In4GaSb5 [Cm], (010) slab, 9.3 Å film
functional: PET-MAD-S 1.6 (machine-learned potential)
surface energy γ: 0.47 J m-2

Ta2AgCu3 [P3m1], neutral Ta-on-Ag antisite, 24-atom cell, from the pure elements
functional: DFT-r2SCAN
formation enthalpy: 1.25 eV

Be5ZnO6 [Cm], neutral O self-interstitial, 36-atom cell
functional: PBE0+D4
calculated widest DOS gap near the Fermi level EF: 7.426 eV
calculated energy separation between the highest filled and lowest empty states: 7.426 eV

HfZrO4 (HZO) [P2_1/m], (010) slab, 5.4 Å film
functional: HSE06@PBE
calculated minimum vertical band gap: 4.945 eV

Hf2ZrSe6 [C2/m]
functional: DFT (LDA)
remark: doubtful: it includes the strain energy of another functional's geometry
formation enthalpy: -1.39 eV/atom

MgCdSSe [P3m1], (11-20) slab, 4.2 Å film
functional: PBE+D3(BJ)
conduction band minimum below the vacuum level: 3.35 eV

MgSn4GeO6 [Pmm2]
functional: rev-vdW-DF2
remark: doubtful: it includes the strain energy of another functional's geometry
alloy formation enthalpy from the Pmm2 parent compounds MgSn5O6 and MgGe5O6: 4.671 meV per atom

B2 AlNi [Pm-3m], (110) surface, 10.2 Å film
functional: DFT-PBE
surface energy γ: 1.58 J m-2

YScInN3 [I4mm], (110) slab, 7.0 Å film
functional: DFT-PBEsol
nearest-neighbor distance averaged over all atoms: 2.235 Å
separation of the film's two opposite outermost atomic planes: 4.783 Å
shortest interatomic contact: 2.148 Å

K2HgO2 [I4/mmm], (100) surface, 3.9 Å film
functional: PBE+D3(BJ)
remark: doubtful: it includes the strain energy of another functional's geometry
surface energy γ: 0.42 J m-2

Ga6AsP3Sb2 [P1]
functional: DFT-PBEsol
volume per atom: 23.0 Å^3/atom

Sn2GeN4 [P2_1/m]
functional: DFT-PBEsol
formation enthalpy: 0.13 eV/atom

HfZrTi2Si8 [Cm]
functional: DFT-r2SCAN
density of electronic states g(E) within roughly 0.4 eV on either side of the Fermi level: 0.256 states/eV per atom

Ta3CN2 [Ama2], (010) slab, 4.5 Å film
functional: DFT-PBEsol
density of electronic states g(E) within roughly 0.2 eV on either side of the Fermi level: 0.890 states/eV per atom

Sn2GeSi3N8 [Pm], neutral Ge-on-Si antisite (site 3 of 3), 28-atom cell, from the pure elements
functional: DFT-PBEsol
formation enthalpy: 2.23 eV

Hg2SSe [P-4m2], neutral Hg-on-S antisite, 32-atom cell
functional: DFT-PBEsol
remark: doubtful
net spin magnetization integrated over the cell: 0.202 Bohr magnetons
largest local spin magnetic moment μ_spin: 0.009 Bohr magnetons